First-principles data

orthorhombic K₃Al₂Bi₃ (Cmcm, #63) by r2SCAN + spin-orbit coupling => spin splitting ΔEVB 0.00 meV, α (VB spin splitting) 0.00 eV Å, conduction-electron spin splitting 0.00 meV, spin-splitting coefficient α for conduction electrons 0.00 eV Å
monoclinic Ge(BF₄)₂ (C2, #5) by r2SCAN + spin-orbit coupling => spin splitting ΔEVB 5 meV, conduction-electron spin splitting 0.00 meV
(BBrCl2)(BBr3) (Pm) by r2SCAN + spin-orbit coupling => spin splitting ΔEVB 2 meV, conduction-electron spin splitting 5 meV
Li3Zn2SbO6 (C2/m) by r2SCAN + spin-orbit coupling => spin splitting ΔEVB 0.00 meV, α (VB spin splitting) 0.00 eV Å, conduction-electron spin splitting 0.00 meV, spin-splitting coefficient α for conduction electrons 0.00 eV Å
monoclinic NbOIBr (C2, #5) by r2SCAN + spin-orbit coupling => spin splitting ΔEVB 10 meV, α (VB spin splitting) 0.15 eV Å, conduction-electron spin splitting 8 meV, spin-splitting coefficient α for conduction electrons 0.10 eV Å
orthorhombic Sr₃GeBr₂ (Immm, #71) by r2SCAN + spin-orbit coupling => spin splitting ΔEVB 0.00 meV, α (VB spin splitting) 0.00 eV Å, conduction-electron spin splitting 0.00 meV, spin-splitting coefficient α for conduction electrons 0.00 eV Å
monoclinic TlGa₃Cl₈ (C2/m, #12) by r2SCAN + spin-orbit coupling => spin splitting ΔEVB 0.00 meV, α (VB spin splitting) 0.00 eV Å, conduction-electron spin splitting 0.00 meV, spin-splitting coefficient α for conduction electrons 0.00 eV Å
trigonal CsBiSnCl₆ (P312, #149) by r2SCAN + spin-orbit coupling => spin splitting ΔEVB 7 meV, conduction-electron spin splitting 43 meV, spin-splitting coefficient α for conduction electrons 0.30 eV Å